When interstitial F at the (211) twin boundary in θ-CuAl2 (site of lowest segregation energy, one solute atom per 0.74 nm²) is calculated with r2SCAN, the shortest F-Al distance from the solute is 1.89 Å and the Voronoi volume of the F solute is 13.6 Å³.
We ran r2SCAN on interstitial F at the coincidence interface of NiAl(110) with O-terminated α-quartz SiO₂(0001) (lowest-energy site, one solute atom per 1.74 nm², 15:8 surface unit cell match, twist angle 30°, SiO₂ strain 2.9% and 0.8%) (remark: an idealized interface, with no sites tried inside the SiO2; the partner has distorted) and found that its shortest F-Al distance from the solute is 1.82 Å, its shortest F-O distance from the solute is 2.42 Å, its shortest F-Ni distance from the solute is 2.49 Å, its Bader charge of the F solute is -0.95 e and its Voronoi volume of the F solute is 12.5 Å³.